Calculated properties

[optB88-vdW//r2SCAN+rVV10] amorphous HfO2 with 6.7 F per nm², reaction F* + Hf(NEtMe)4 → NEtMe* + HfF(NEtMe)3 (Hf(NEtMe)4 = tetrakis(ethylmethylamido)hafnium), 1.19 nm² cell (remark: not checked against measurements; one patch of a glass that a learned potential made; the slab has a lower form): reaction energy before product desorption, relative to the separated reactants = -2.44 eV, ΔE_rxn (separated reactants → separated products) = -0.34 eV, by-product desorption energy = 2.10 eV